r2SCAN+U run on TlCdCrF6 (#74) finished: magnitude of the Cr quadrupole coupling constant = 13.9 MHz, max. NQR freq. (Cr) = 6.95 MHz
DFT (r2SCAN) run on Y3Ni4Zn7 (C2/m) finished: nearest-neighbour Ni–Zn distance = 2.42 Å, nearest-neighbour Y–Ni distance = 2.79 Å
DFT (r2SCAN) run on MnIrPtAl (I-4m2) finished: nearest-neighbour Ir–Al distance = 2.66 Å, nearest-neighbour Mn–Ir distance = 2.66 Å, nearest-neighbour Mn–Pt distance = 2.66 Å
r2SCAN shifted to the HSE06 gap run on CsNa2TaO4 (#121) finished: refractive index at 589 nm (E ⊥ c) = 1.72, refractive index along the c axis at 589 nm = 1.73
DFT (r2SCAN) run on Y3S2 (#167) finished: orbital-resolved DOS at E_F for Y 4d (eV⁻¹ per Y atom) = 0.72, orbital-resolved DOS at E_F for S 3p (eV⁻¹ per S atom) = 0.040
r2SCAN+rVV10 run on AuScTe2 (#113) finished: ΔE(VB1–VB2) = 0.00 eV
r2SCAN+rVV10 run on Sn3AsSCl (#11) finished: V/N = 26 Å³/atom
DFT (r2SCAN) run on SrIr2GeSi (#107) finished: formation energy = -0.8 eV/atom